Calculated properties

Crystal  Space group  Functional  Theoretical energy gap [eV]  measured
InCsSe₂  I4/mcm  HSE06  2.7  InCsSe2 (phase not stated): band gap = 2.81 eV
RbAuSe₂O₈  C2/m  HSE06  3.2  -